DFT results

With HSE06 at r2SCAN's lattice, we obtain for interstitial N in monoclinic HfO2 [P21/c] (charge 0, at a 3-fold site of O, C1 symmetry) a bond length N-O (at the defect) of 1.379 Å.